N4 Si1 Sn1 Zn2 (I-4), +2% biaxial strain in the (001) plane by r2SCAN meta-GGA → lattice constant a 4.681 Å, lattice constant c 8.727 Å, density 5.795 g/cm³, mean distance to the nearest neighbour 1.876 Å, shortest distance from Si to its first shell of neighbours 1.762 Å, longest distance from Si to its first shell of neighbours 1.762 Å
Zr6Ti4AgPd (I4/mmm) by PET-MAD-S 1.6 (machine-learned potential) → lowest optical phonon at the zone centre (negative if imaginary) 53.14 cm⁻¹
Hf1 Mn2 O6 (P-31m) by r²SCAN+rVV10 (remark: not the ground state) → net moment 0.67 μB/atom
Cu5 S1 Sc1 (P4/mmm) by DFT (PBEsol) → volume 13.9 Å³/atom
Cu2 Ge1 Mg1 Se4 (I-4) by HSE06 hybrid DFT → energy of formation -0.62 eV/atom
Ca1 F10 Sr1 Ti2 (C2) by HSE06 hybrid DFT → highest zone-centre vibration of the computed cell 588.3 cm⁻¹, largest spin moment on one atom 0.761 μB, energy of mixing from CaTiF5 and SrTiF5 in the C2/c structure 1.796 meV/atom
B2 Co1 Mn2 (Cmmm) by r2SCAN meta-GGA → lattice constant a 2.936 Å, lattice constant b 10.55 Å, lattice constant c 2.960 Å, density 6.895 g/cm³, mean distance to the nearest neighbour 2.014 Å
Br4 Cl2 Cs3 Rb3 (C2) by MACE-MPA-0 (machine-learned potential) → volume 44.2 Å³/atom
Mo1 Nb2 Ti1 (Cmm2) by HSE06 hybrid DFT → density of states within about 0.2 eV of the Fermi level 0.993 states/eV per atom, mean Fermi velocity 3.745 10⁵ m/s
Ge2 S2 Te1 (Cc) by r2SCAN meta-GGA → elastic Debye temperature 123.8 K
Ba3La3AlGa2Si3 (C2) by r2SCAN meta-GGA → density of states within about 0.4 eV of the Fermi level 0.595 states/eV per atom
HfGe4SiN8 (R3m) by GW (G₀W₀@r²SCAN) → computed band gap 2.64 eV